Q: What does PBE+D3(BJ) give for simple cubic Sb?
A: The average band velocity magnitude at EF is 16.19 10⁵ m/s.

Q: What does GGA-PBEsol give for orthorhombic CuCaOS (Pmmm)?
A: The average band velocity magnitude at EF is 5.789 10⁵ m/s.

Task: estimate the GGA-PBEsol result for CsCl-type AlRh.
Answer: average band velocity magnitude at EF 5.735 10⁵ m/s, G_VRH 100.3 GPa, Young's modulus E in the Hill approximation 260.2 GPa, second-order elastic constant C11 315.3 GPa, second-order elastic constant C12 162.3 GPa and second-order elastic constant C44 120.3 GPa

Q: What does rev-vdW-DF2 give for cubic ZrSe2 (Fm-3m)?
A: The average band velocity magnitude at EF is 3.272 10⁵ m/s.

Q: What does r²SCAN give for trigonal BiSnCuIn (P3m1) (remark: doubtful)?
A: The average band velocity magnitude at EF is 8.611 10⁵ m/s.

Task: estimate the DFT-LDA result for trigonal MoHfN2 (P-3m1) (remark: doubtful).
Answer: average band velocity magnitude at EF 3.537 10⁵ m/s

Q: What does GGA-PBE give for hexagonal SiGe (P6_3/mmc)?
A: The average band velocity magnitude at EF is 11.50 10⁵ m/s, the G_VRH is 25.52 GPa, the Young's modulus E in the Hill approximation is 68.39 GPa and the E − E(Pmma) is 332.3 meV/atom.

Task: estimate the GGA-PBE result for tetragonal CdPbTe2 (P4/mmm).
Answer: average band velocity magnitude at EF 5.449 10⁵ m/s

Task: estimate the DFT-LDA result for θ-Ga2Cu (+3% (001) biaxial strain) (remark: doubtful).
Answer: average band velocity magnitude at EF 10.68 10⁵ m/s and energy relative to the unstrained structure 11.02 meV/atom

Task: estimate the GGA-PBE result for cubic SnNb3 (Pm-3m) (remark: doubtful).
Answer: average band velocity magnitude at EF 2.932 10⁵ m/s

Q: What does optB88-vdW give for hexagonal TaSi (P6_3/mmc) (pressurized to 3 GPa) (remark: doubtful)?
A: The average band velocity magnitude at EF is 3.772 10⁵ m/s.

Task: estimate the r²SCAN result for PtCu3 (Pm-3m) (remark: doubtful).
Answer: average band velocity magnitude at EF 5.686 10⁵ m/s